Computed values

clean GaAs(001)-c(4×4)α surface, reaction P2(g) → P2* (adsorption of a growth species), surface cell area 1.28 nm²; RPBE//r2SCAN+rVV10 (remark: not checked against measurements); adsorption energy (negative if bound): -0.54 eV
free-standing graphene sheet with a six-atom vacancy (one ring), N substituted at its 6 edge sites and one NO molecule on top; r2SCAN+rVV10 (remark: r2SCAN+rVV10 missed its lab check on the few such cases measured; may not be converged); adsorption energy (in its physisorption well, negative if bound): -0.420 eV